crystal	system	theory	remark	mean separation of the defect's silicon atom from 3 neighbouring oxygen atoms [angstrom]	total spin moment m_spin [μ_B]
baddeleyite-type HfO2	defect pair of Sn on the Hf site and Si on the Hf site (Sn_Hf–Si_Hf), defect charge -2, C1 point symmetry	r2SCAN	the structure may be metastable in r2SCAN	1.650	0